Calculations on Y₄PSb₃ [No. 65] with DFT-LDA (remark: doubtful: it includes the strain energy of another functional's geometry) yield a formation energy of -1.3 eV/atom.
Calculations on K₂CdGeSe₃S [No. 35] with HSE06 hybrid DFT yield a formation energy of -0.9 eV/atom.
Calculations on PtAg [No. 59] with mBEEF yield a formation energy of 0.0 eV/atom.
Calculations on LiCuHgSnTe₄ [No. 82] with SevenNet-0 (machine-learned potential) yield a formation energy of -0.4 eV/atom.
With r2SCAN meta-GGA, we obtain for Cr₄Cd₂CAs [No. 164] (remark: not the ground state; doubtful) a formation energy of 0.4 eV/atom.
Calculations on Mn₃Fe₃Pt₂Ni₄ [No. 10] with OFR2 (remark: doubtful: it includes the strain energy of another functional's geometry) yield a formation energy of -0.1 eV/atom.
Calculations on CaCuOSe [No. 129] with r2SCAN meta-GGA yield a formation energy of -1.3 eV/atom.
Calculations on Au₂Cu₇Sn₃ [No. 156] with r2SCAN meta-GGA (remark: doubtful: it includes the strain energy of another functional's geometry) yield a formation energy of 0.1 eV/atom.
With WC, we obtain for TiTaMn₄ [No. 216] (remark: doubtful: it includes the strain energy of another functional's geometry) a formation energy of -0.2 eV/atom.
Calculations on Ca₃HfSnO₇ [No. 107] with DFT (PBEsol) yield a formation energy of -2.8 eV/atom.
With MACE-MPA-0 (machine-learned potential), we obtain for EuCo₄Sb₃ [No. 123] a formation energy of -0.1 eV/atom.
Calculations on Mo₄Ag₃O₁₂ [No. 204] with DFT (PBEsol) yield a formation energy of -1.6 eV/atom.
Calculations on Mg₂PbZnTe₄ [No. 6] with SCAN yield a formation energy of -0.6 eV/atom.
With DFT-LDA, we obtain for MgMn₂Cl₆ [No. 12] (remark: not the ground state; doubtful: it includes the strain energy of another functional's geometry) a formation energy of -1.5 eV/atom.
Calculations on CdPO₂F [No. 11] with vdW-DF2 yield a formation energy of -1.7 eV/atom.
With HSE06 hybrid DFT, we obtain for MoCu₈ [No. 139] (remark: doubtful: it includes the strain energy of another functional's geometry) a formation energy of 0.2 eV/atom.
With PET-MAD-S 1.6+D3(BJ) (machine-learned potential), we obtain for C6H22Br4N2Sn [P-1] a formation energy of -0.3 eV/atom.
With DFT (PBEsol), we obtain for MnB4 [Immm] a formation energy of -0.3 eV/atom.
Calculations on Pd₃Au₂Sn₃ [No. 166] with HSE06 hybrid DFT yield a formation energy of -0.3 eV/atom.
With MACE-MPA-0 (machine-learned potential), we obtain for Fe₁₄MnCo [No. 139] a formation energy of 0.0 eV/atom.
Calculations on Ag₅Mg₃ [No. 12] with r2SCAN meta-GGA yield a formation energy of -0.1 eV/atom.
With SevenNet-l3i5 (machine-learned potential), we obtain for Mg₃Nb₂S₈ [No. 12] a formation energy of -1.0 eV/atom.
With r2SCAN meta-GGA, we obtain for Co₅PdAl₆ [No. 65] a formation energy of -0.6 eV/atom.
With DFT (PBEsol), we obtain for an ultrathin sheet of WReSeS₃ a formation energy of -0.6 eV/atom.